Simulation summary

## monoclinic AlGaInN₃ [Cm, No. 8]
PET-OMat-S (machine-learned potential) results
softest optical mode frequency at q = 0 (negative if unstable): 97.23 cm-1